| Crystal | Symmetry | System | Functional | Remark | Result |
|---|---|---|---|---|---|
| C on O's site with added H near the interface of amorphous SiO2 on amorphous InGaZnO4 | - | 2.5 Å into the amorphous InGaZnO4 from interface 2 | r2SCAN | one site in one model; one charge is only metastable; the glass itself may hold the carrier; the passivant doesn't stay bonded at the defect; includes a wider rearrangement of the stack; an unsure charge correction; its depth differs with its charge; the same calculation in HSE06 missed its lab check | (+5/-1) charge transition level above the a-InGaZnO4 VBM 1.59 eV |
| polar orthorhombic (Pca21) ZrO2 with Sr on 6.25% of the cation sites and Ta on 12.5% of the cation sites | - | stress-free, one quasi-random Zr26Ta4Sr2O64 cell | r2SCAN+rVV10 | not checked against measurements | theoretical bandgap (counting any defect levels) 4.04 eV |
| cluster of 2 Nb atoms on a MoTe2 monolayer | - | - | r2SCAN+rVV10 | this method missed its lab check; reactions weren't searched for, so a lower one may exist | energy of the surface-bond-breaking configuration relative to the lowest-energy intact configuration -4.29 eV |
| monoclinic gallium sesquioxide | - | Mg_Ga–Ge_Ga, charge +1, spin 1/2, on the Ga site with 4 O at a mean 1.84 Å and the Ga site with 6 O at a mean 2.00 Å, about C1 symmetry, nucleus: Ge with 4 O at 1.73 to 1.77 Å, part of the defect, 3.71 Å from the atom with the most spin | PBEsol on HSE06 geometries | - | germanium-73 quadrupole coupling constant (QCC) 25.1 MHz; spin-up minus spin-down electron count in the atom's Voronoi cell 0.000 electrons |
| CuAu-type In0.5Ga0.5As | - | S hopping between interstitial positions, an ordered alloy, path: the lowest for long-range travel within one plane, charge 0 | r2SCAN | a rival form or path lies close; not checked against measurements | migration barrier at a hydrostatic volumetric strain of -1.5% 0.885 eV; migration barrier at a hydrostatic volumetric strain of +1.5% 0.850 eV; migration energy at -2% biaxial strain in the (001) plane 1.010 eV; migration energy at +2% biaxial strain in the (001) plane 0.720 eV; activation energy for migration in the most favorable orientation, uniaxially stressed to -1% strain along [100] in tetragonal-cell indexing 0.903 eV; activation energy for migration in the most favorable orientation, uniaxially stressed to +1% strain along [100] in tetragonal-cell indexing 0.836 eV |
| bare β-Si3N4(0001) | - | surface Si atom (bonded to 3 N, and to Xe of the adsorbate; 0.4 Å below the adsorbate-free surface's top heavy atom) beside reacted XeF2 (split into Xe (on Si) and 2 × F (on Si)), coverage 0.67 per nm² | r2SCAN+rVV10 | the surface is metastable, as it has a lower form; other products may be lower | shortest Si–N bond length 1.61 Å; d_max(Si–N) 1.76 Å; substrate–adsorbate bond distance d(Si–Xe) 2.86 Å |
| amorphous indium zinc oxide with an atomic In:Zn ratio of 2:1 | - | O atom (bonded to 3 In; 3.15 Å from the defect) at an O vacancy holding one H (charge -1; as H on metal; the missing O was bonded to 3 In; nearest metals In at 1.7 Å, In at 1.9 Å, In at 2.2 Å, In at 3.3 Å and In at 3.7 Å) | HSE06 on r2SCAN geometries | such values missed their lab check; a learned potential made the glass; it may ionize in a larger cell; metals trap two of the electrons, and in HSE06 such forms are almost never as stable as charge +1 | nuclear quadrupole coupling constant C_Q of ¹⁷O 4.59 MHz |
| amorphous In-Ga oxide (In:Ga = 1:1) | - | In atom (bonded to 6 O; 2.29 Å from the defect) at an O vacancy holding one H (charge -1; as H on metal; the missing O was bonded to 1 In and 2 Ga; nearest metals Ga at 2.0 Å, Ga at 2.2 Å, In at 2.3 Å, In at 2.8 Å and In at 3.5 Å) | LAK on r2SCAN geometries | such values missed their lab check, which had only other elements; a learned potential made the glass; metals trap two of the electrons, and in HSE06 such forms are almost never as stable as charge +1; includes a lasting rearrangement of the glass | C_Q (e²qQ/h) of ¹¹⁵In -223 MHz |
| an O vacancy near the interface of orthorhombic HfO2(100) on amorphous SiO2 | - | 0.7 Å into the orthorhombic HfO2 from interface 1 | TASK | one site in one model; the defect moves or rebonds away from this site; the same calculation in HSE06 missed its lab check | ε(+2/0) − E_VBM (orthorhombic HfO2) 5.06 eV |
| the second transition state in the aqueous cleavage of the Si-N bond of Si(OSiH3)2(NH2)-NHSiH3 (a cluster model of silicon oxynitride) by HF with HCl | - | 3 further explicit waters, etchant at 1 mol/L, its parts already together, associative path; at this point: H transfer | ωB97M-V/SMD//B3LYP-D4 | - | Wiberg bond order between the central Si and the leaving N 0.64; IAO charge on the central Si atom 1.86 e; partial charge on the leaving nitrogen from intrinsic atomic orbital analysis -1.09 e |
| amorphous indium zinc oxide with an atomic In:Zn ratio of 1:3 | - | In atom (bonded to 5 O; 2.45 Å from the defect) at interstitial H (charge -1; as a hydroxyl; nearest metals In at 2.4 Å, In at 2.5 Å, Zn at 2.6 Å, Zn at 2.8 Å and In at 3.0 Å) | r2SCAN | such values missed their lab check, which had only other elements; a learned potential made the glass; it may ionize in a larger cell; metals trap two of the electrons, and in HSE06 such forms are almost never as stable as charge +1 | C_Q (e²qQ/h) of ¹¹⁵In -165 MHz; EFG asymmetry parameter η 0.86 |
| pristine p(2×2)-reconstructed Ge(100) with buckled dimers | - | C atom (bonded to 3 H and C; 2.1 Å above the adsorbate-free surface's top heavy atom; one of 2 alike) of intact adsorbed AlEt3, 0.78 nm⁻² coverage | r2SCAN on r2SCAN+rVV10 geometries | at best metastable, as a reacted form is lower | ground-state QTAIM charge of C 0.10 e; final-state Bader charge of C, including the core-hole charge -1.11 e; adsorbate Bader electron gain in the core-hole state (overstates charge transfer) 0.18; range of initial-state C 1s core-level shifts among like atoms (max − min) 0.44 eV |
| gas-phase reaction of SiH(N(CH3)2)3 and SiH2Cl2 yielding SiCl(N(CH3)2)3 and SiH3Cl | - | - | r2SCAN-D4//ωB97X-D3(BJ) | not checked against measurements | H(products) − H(reactants) at 298 K -24.5 kJ mol⁻¹ |
| zinc-blende AlAs | F-43m | interstitial F, charge -1, no free-carrier scattering, 1e20 defects/cm³ | PBEsol (partly with r2SCAN force constants) + T-matrix and Boltzmann transport | the same calculation in r2SCAN missed its lab check on dopants that give free carriers; the defect's scattering is probably a little low | avg. phonon-defect scattering rate (ΔIFC only, f = 0.5 THz) 0.025 ns⁻¹; avg. phonon-defect scattering rate (ΔIFC only, f = 1 THz) 0.49 ns⁻¹; avg. phonon-defect scattering rate (ΔIFC only, f = 1.5 THz) 5.0 ns⁻¹; avg. phonon-defect scattering rate (ΔIFC only, f = 2 THz) 45 ns⁻¹; avg. phonon-defect scattering rate (ΔIFC only, f = 3 THz) 62 ns⁻¹; avg. phonon-defect scattering rate (ΔIFC only, f = 4 THz) 49 ns⁻¹ |
| amorphous In-Zn oxide (In:Zn = 1:1) | - | Zn atom (bonded to 4 O at 1.93 to 2.04 Å), defect-free, quenched sample 7 | LAK on r2SCAN geometries | such values missed their lab check; a learned potential made the glass | ⁶⁷Zn quadrupolar coupling constant C_Q 11.8 MHz |
| interstitial H in amorphous InGaZnO4 of low density (4.75 g/cm³) | - | mean over samples | HSE06 (relaxed in HSE06) + transition-state theory with r2SCAN prefactors | a learned potential made the glass; the activation energy is too high, to judge by measurements | log10 D (cm²/s) at 100 °C, EF at the CBM, with trapping in charge state -1 -20.5; log10 D (cm²/s) at 200 °C, EF at the CBM, with trapping in charge state -1 -16.6; log10 D (cm²/s) at 300 °C, EF at the CBM, with trapping in charge state -1 -14.0; log10 D (cm²/s) at 400 °C, EF at the CBM, with trapping in charge state -1 -12.2 |